Computed values

* amorphous SiO2 with 4.1 OH per nm², tricarbonyl(trimethylenemethane)ruthenium adsorbed on a full inhibitor layer of benzotriazole (bound by benzotriazole + OH* → C6H4N3* + H2O; 2.1 per nm²), less one molecule per cell,, 1.45 nm² cell: transition-state theory on rev-vdW-DF2//r2SCAN+rVV10 (remark: not checked against measurements; one patch of a glass that a learned potential made; the reference layer relaxed to a lower form; the slab has a lower form; with estimated vibrations) Arrhenius Ea for molecular desorption at 250 °C 0.55 eV, log10 of the rate coefficient for molecular desorption in s⁻¹ at 150 °C 11.0, log10 of the rate coefficient for molecular desorption in s⁻¹ at 250 °C 12.2, log10 of the rate coefficient for molecular desorption in s⁻¹ at 350 °C 13.1